Computed values

crystal	system	functional	remark	result
low-density a-InGaZnO4 (ρ = 5.24 g/cm³)	O atom (of a hydroxyl; neighbours Zn at 1.96 Å (which has 4 O), In at 2.13 Å (5 O); H at 0.966 Å; 0.97 Å from the defect) at interstitial H (charge +1; as a hydroxyl; nearest metals Zn at 2.5 Å, In at 2.7 Å, Ga at 3.2 Å, Ga at 3.4 Å and Zn at 3.5 Å), broadening width 1 eV, energies corrected to reproduce the experimental peak in ZnO	r2SCAN with half a core hole	such values missed their lab check; a learned potential made the glass	O K-edge absorption onset at a cross section of 0.25 Mb 533.56 eV; O K-edge XAS intensity-weighted average energy (IWAE, 528–548 eV) 540.09 eV; oxygen K-edge absorption peak energy (1st of 4 peaks) 536.5 eV; E_peak (O K-edge XAS, 2nd of 4 peaks) 539.4 eV; energy of the 3rd of 4 peaks in the O K-edge XAS spectrum 542.5 eV; location of the 4th of 4 maxima in the O K-edge absorption cross-section 545.4 eV
amorphous In-Zn oxide (In:Zn = 5:1)	O atom (neighbours Zn at 2.00 Å (which has 4 O), In at 2.14 Å (5 O), In at 2.19 Å (5 O), In at 2.23 Å (7 O)), defect-free, quenched sample 3, 1 eV broadening, energy scale calibrated to ZnO's measured peak	LAK with a full core hole on r2SCAN geometries	such values missed their lab check; a learned potential made the glass	O K-edge absorption onset at a cross section of 0.25 Mb 531.69 eV; O K-edge XAS intensity-weighted average energy (IWAE, 528–548 eV) 538.35 eV; oxygen K-edge absorption peak energy (1st of 3 peaks) 533.7 eV; E_peak (O K-edge XAS, 2nd of 3 peaks) 538.4 eV; energy of the 3rd of 3 peaks in the O K-edge XAS spectrum 546.7 eV
amorphous Ga-Zn oxide (Ga:Zn = 5:1)	O atom (of a hydroxyl; neighbours Ga at 1.82 Å (which has 4 O), Ga at 1.97 Å (6 O); H at 0.979 Å; 0.98 Å from the defect) at interstitial H (charge +1; as a hydroxyl; nearest metals Ga at 2.3 Å, Ga at 2.4 Å, Ga at 2.5 Å, Ga at 2.5 Å and Ga at 3.1 Å), 1 eV broadening, energy scale calibrated to ZnO's measured peak	r2SCAN with half a core hole	such values missed their lab check; a learned potential made the glass	O K-edge absorption onset at a cross section of 0.25 Mb 534.30 eV; O K-edge XAS intensity-weighted average energy (IWAE, 528–548 eV) 540.92 eV; oxygen K-edge absorption peak energy (1st of 3 peaks) 539.1 eV; E_peak (O K-edge XAS, 2nd of 3 peaks) 543.4 eV; energy of the 3rd of 3 peaks in the O K-edge XAS spectrum 547.0 eV
amorphous ternary oxide containing indium and gallium in a mole ratio of 1 to 2	O atom (neighbours Ga at 1.83 Å (which has 4 O), In at 2.12 Å (5 O), In at 2.26 Å (6 O)), quenched structure 5, no defects, broadening of 1 eV, energy axis shifted so the ZnO peak matches experiment	r2SCAN with a full core hole	such values missed their lab check; a learned potential made the glass	O K-edge absorption onset at a cross section of 0.25 Mb 532.04 eV; O K-edge XAS intensity-weighted average energy (IWAE, 528–548 eV) 538.01 eV; O K-edge absorption peak energy (single peak) 533.8 eV
amorphous ternary oxide containing indium and zinc in a mole ratio of 1 to 5	O atom (neighbours Zn at 1.95 Å (which has 4 O), Zn at 1.98 Å (4 O), In at 2.13 Å (5 O), In at 2.28 Å (5 O); 2.48 Å from the defect) at an O vacancy (charge 0; the missing O was bonded to 2 In and 2 Zn; nearest metals Zn at 1.7 Å, In at 1.9 Å, In at 2.3 Å, Zn at 2.3 Å and Zn at 2.9 Å), broadening width 1 eV, energies corrected to reproduce the experimental peak in ZnO	r2SCAN with half a core hole	such values missed their lab check; a learned potential made the glass; it may ionize in a larger cell	O K-edge absorption onset at a cross section of 0.25 Mb 531.35 eV; O K-edge XAS intensity-weighted average energy (IWAE, 528–548 eV) 538.51 eV; oxygen K-edge absorption peak energy (1st of 3 peaks) 533.6 eV; E_peak (O K-edge XAS, 2nd of 3 peaks) 539.4 eV; energy of the 3rd of 3 peaks in the O K-edge XAS spectrum 541.8 eV
amorphous indium gallium zinc oxide with an atomic ratio of In:Ga:Zn = 4:1:1	O atom (neighbours In at 2.10 Å (which has 6 O), In at 2.13 Å (6 O), In at 2.18 Å (5 O), In at 2.39 Å (4 O); 3.07 Å from the defect) at an O vacancy (charge 0; the missing O was bonded to 4 In; nearest metals In at 1.9 Å, In at 2.2 Å, In at 2.3 Å, In at 2.7 Å and In at 3.9 Å), broadening width 1 eV, energies corrected to reproduce the experimental peak in ZnO	r2SCAN with a full core hole	such values missed their lab check; a learned potential made the glass	O K-edge absorption onset at a cross section of 0.25 Mb 530.82 eV; O K-edge XAS intensity-weighted average energy (IWAE, 528–548 eV) 538.03 eV; oxygen K-edge absorption peak energy (1st of 2 peaks) 532.9 eV; E_peak (O K-edge XAS, 2nd of 2 peaks) 538.5 eV
amorphous ternary oxide containing indium and zinc in a mole ratio of 2 to 1	O atom (of a hydroxyl; neighbours In at 2.21 Å (which has 5 O), In at 2.25 Å (6 O), In at 2.45 Å (6 O); H at 0.975 Å; 0.98 Å from the defect) at interstitial H (charge +1; as a hydroxyl; nearest metals In at 2.6 Å, In at 2.6 Å, In at 2.6 Å, In at 2.7 Å and Zn at 2.8 Å), broadening width 1 eV, energies corrected to reproduce the experimental peak in ZnO	r2SCAN with half a core hole	such values missed their lab check; a learned potential made the glass; includes a lasting rearrangement of the glass	O K-edge absorption onset at a cross section of 0.25 Mb 532.85 eV; O K-edge XAS intensity-weighted average energy (IWAE, 528–548 eV) 539.76 eV; oxygen K-edge absorption peak energy (1st of 3 peaks) 536.2 eV; E_peak (O K-edge XAS, 2nd of 3 peaks) 539.0 eV; energy of the 3rd of 3 peaks in the O K-edge XAS spectrum 545.7 eV
amorphous indium gallium zinc oxide with an atomic ratio of In:Ga:Zn = 1:2:1	O atom (neighbours Ga at 1.81 Å (which has 4 O), Ga at 1.86 Å (4 O)), quenched structure 8, no defects, broadening of 1 eV, energy axis shifted so the ZnO peak matches experiment	LAK with a full core hole on r2SCAN geometries	such values missed their lab check; a learned potential made the glass	O K-edge absorption onset at a cross section of 0.25 Mb 531.82 eV; O K-edge XAS intensity-weighted average energy (IWAE, 528–548 eV) 538.58 eV; oxygen K-edge absorption peak energy (1st of 2 peaks) 535.2 eV; E_peak (O K-edge XAS, 2nd of 2 peaks) 538.5 eV
amorphous ternary oxide containing indium and gallium in a mole ratio of 2 to 1	O atom (of a hydroxyl; neighbours In at 2.19 Å (which has 6 O), In at 2.23 Å (6 O), In at 2.40 Å (5 O); H at 0.980 Å; 0.98 Å from the defect) at interstitial H (charge +1; as a hydroxyl; nearest metals In at 2.6 Å, In at 2.6 Å, In at 2.9 Å, In at 3.2 Å and Ga at 3.4 Å), broadening width 1 eV, energies corrected to reproduce the experimental peak in ZnO	r2SCAN with half a core hole	such values missed their lab check; a learned potential made the glass	O K-edge absorption onset at a cross section of 0.25 Mb 533.64 eV; O K-edge XAS intensity-weighted average energy (IWAE, 528–548 eV) 539.65 eV; oxygen K-edge absorption peak energy (1st of 3 peaks) 534.9 eV; E_peak (O K-edge XAS, 2nd of 3 peaks) 538.5 eV; energy of the 3rd of 3 peaks in the O K-edge XAS spectrum 547.0 eV
amorphous indium gallium zinc oxide with an atomic ratio of In:Ga:Zn = 2:3:1	O atom (neighbours Ga at 1.88 Å (which has 5 O), Ga at 1.89 Å (4 O), In at 2.09 Å (6 O), Zn at 2.27 Å (5 O)), quenched structure 8, no defects, broadening of 1 eV, energy axis shifted so the ZnO peak matches experiment	LAK with a full core hole on r2SCAN geometries	such values missed their lab check; a learned potential made the glass	O K-edge absorption onset at a cross section of 0.25 Mb 532.47 eV; O K-edge XAS intensity-weighted average energy (IWAE, 528–548 eV) 538.97 eV; oxygen K-edge absorption peak energy (1st of 3 peaks) 534.8 eV; E_peak (O K-edge XAS, 2nd of 3 peaks) 539.0 eV; energy of the 3rd of 3 peaks in the O K-edge XAS spectrum 543.9 eV
amorphous indium gallium zinc oxide with an atomic ratio of In:Ga:Zn = 1:4:1	O atom (neighbours Ga at 1.87 Å (which has 4 O), Ga at 1.92 Å (5 O), Ga at 1.94 Å (4 O), In at 2.62 Å (6 O)), quenched structure 2, no defects, broadening of 1 eV, energy axis shifted so the ZnO peak matches experiment	r2SCAN with half a core hole	such values missed their lab check; a learned potential made the glass	O K-edge absorption onset at a cross section of 0.25 Mb 533.45 eV; O K-edge XAS intensity-weighted average energy (IWAE, 528–548 eV) 539.09 eV; O K-edge absorption peak energy (single peak) 537.7 eV
amorphous In-Ga-Zn oxide (In:Ga:Zn = 3:1:1)	O atom (neighbours In at 2.04 Å (which has 4 O), In at 2.05 Å (6 O), In at 2.10 Å (5 O)), defect-free, quenched sample 6, 1 eV broadening, energy scale calibrated to ZnO's measured peak	r2SCAN with a full core hole	such values missed their lab check; a learned potential made the glass	O K-edge absorption onset at a cross section of 0.25 Mb 531.74 eV; O K-edge XAS intensity-weighted average energy (IWAE, 528–548 eV) 538.32 eV; oxygen K-edge absorption peak energy (1st of 3 peaks) 533.3 eV; E_peak (O K-edge XAS, 2nd of 3 peaks) 538.0 eV; energy of the 3rd of 3 peaks in the O K-edge XAS spectrum 547.1 eV